Simulation summary

BaTeSe₂ (space group P4mm) (biaxially strained by -2% in the (001) plane) was studied in WC, where its E_strain equals 11.64 meV atom⁻¹ and its average in-plane stress (tensile positive) equals -3.142 GPa.

Within PET-OMat-S (machine-learned potential), ScIr₂CuB₂ (space group Cmmm) is found to have a lowest optical phonon frequency at Γ (imaginary shown as negative) of 54.18 cm^-1.

Within HSE06 hybrid DFT, LiZn₂AlO₄ (space group I4̄2m) is found to have a calculated minimum vertical band gap of 4.301 eV and a directionally averaged hole effective mass (harmonic mean) of 1.030 m₀.

SnSi₃ (space group Pmmn) (biaxially strained by -0.75% in the (010) plane) was studied in HSE06 hybrid DFT (remark: without LO-TO splitting), where its highest optical phonon frequency at Γ equals 510 cm^-1.

MgSnSe2 (space group P-3m1) was studied in optB88-vdW, where its calculated band gap equals 0.50 eV.

Pd₆FeCoAg₄ (space group I4/mmm) was studied in r²SCAN+rVV10 (remark: not the ground state), where its heat of formation equals -0.08 eV per atom.

Mg₄SSeTe₂ (space group R3m) was studied in DFT (PBEsol), where its CBM effective mass equals 0.20 m₀.

Within r2SCAN meta-GGA, MnCo₄Ga₃ (space group R3̄m) (biaxially strained by -1.2% in the (0001) plane) is found to have a lowest optical phonon frequency at Γ (imaginary shown as negative) of 141.7 cm^-1.

γ′-TiCo₃ ((110)-plane biaxial strain: +2.4%, cell clamped out of plane) was studied in MS-B86bl (remark: doubtful), where its density of states N(E) averaged over approximately EF ± 0.2 eV equals 0.666 states/eV per atom, its mean Fermi speed equals 2.797 10⁵ m/s, its degree of spin polarisation around EF equals -91.39 %, its maximum local spin moment equals 1.278 μ_B, its E_strain equals 13.37 meV atom⁻¹ and its average in-plane stress (tensile positive) equals 8.245 GPa.

Within PET-OMat-S (machine-learned potential), Ca₂ScAg₃ (space group P4/mmm) is found to have an arithmetic mean of the Voigt and Reuss shear moduli of 18.41 GPa, an aggregate Young's modulus Y (VRH) of 48.68 GPa, an elastic modulus C11 of 62.51 GPa, an elastic modulus C12 of 39.58 GPa, an elastic modulus C13 of 34.95 GPa and an elastic modulus C33 of 66.94 GPa.

Within HSE06+D3, AuAlSeS (space group Pma2) is found to have an average distance from Se to its 3 nearest neighbors of 2.419 Å.

anatase TiO2 (space group I41/amd) (+0.75% uniaxial strain along [100]) was studied in DFT (PBEsol), where its E_strain equals 0.443 meV atom⁻¹ and its applied uniaxial stress (σ > 0 for tension) equals 1.754 GPa.